{"formula": "In5GaBi6", "sg": "P-4m2", "xc": "PBE+D3(BJ)", "remark": "doubtful: it includes the strain energy of another functional's geometry", "formation energy from the elements [eV per atom]": -0.01}
{"formula": "MgZnSe2", "sg": "P3m1", "xc": "PBE", "formation energy from the elements [eV per atom]": -0.97}
{"formula": "C5 Ge1 Si4 Sn2", "sg": "P3m1", "xc": "rev-vdW-DF2", "formation energy from the elements [eV per atom]": 0.16}
{"formula": "intermetallic MnCoNi6", "sg": "R-3m", "xc": "PBEsol", "formation energy from the elements [eV per atom]": 0.08}
{"formula": "copper scandium aluminum oxide (Cu2ScAlO4)", "sg": "P-3m1", "xc": "PBEsol", "formation energy from the elements [eV per atom]": -2.23}
{"formula": "ThZn4C4", "sg": "I4/m", "xc": "PBEsol", "formation energy from the elements [eV per atom]": 0.74}
{"formula": "vanadium aluminum oxide (V3AlO6)", "sg": "R3", "xc": "PBE", "formation energy from the elements [eV per atom]": -2.12}
{"formula": "Ga2 N1 P1", "sg": "P3m1", "case": "P3m1 ordered phase, 38% dissimilar pairs", "xc": "MS2", "remark": "doubtful: it includes the strain energy of another functional's geometry", "formation energy from the elements [eV per atom]": -0.16}
{"formula": "ordered Sr0.5Ca0.5HfO3", "sg": "Imm2", "xc": "LDA", "formation energy from the elements [eV per atom]": -3.81}
{"formula": "sodium tantalum sulfide (NaTaS3)", "sg": "R3c", "xc": "PBE", "formation energy from the elements [eV per atom]": -0.93}
{"formula": "intermetallic FeCo6Ni", "sg": "Pm", "xc": "PBEsol", "formation energy from the elements [eV per atom]": 0.02}
{"formula": "Bi4Si3O12", "sg": "I-43d", "xc": "PBE", "formation energy from the elements [eV per atom]": -2.04}
{"formula": "RbCaCo4P4", "sg": "P4/mmm", "xc": "PBE", "formation energy from the elements [eV per atom]": -0.71}
{"formula": "tantalum manganese aluminum arsenide (TaMn6Al3As3)", "sg": "P-6m2", "xc": "PBEsol", "formation energy from the elements [eV per atom]": -0.25}
{"formula": "Ge3 Si2 Sn1", "sg": "Imm2", "xc": "PBEsol", "formation energy from the elements [eV per atom]": 0.05}
{"formula": "sodium gold antimonide (Na3Au3Sb2)", "sg": "R-3m", "xc": "PBE", "formation energy from the elements [eV per atom]": -0.37}